formula & symmetry & method & energy of formation [eV/atom] \\
\hline
Hf3ZnCd2Ga6 & C2/m & hybrid DFT (HSE06) & -0.33 \\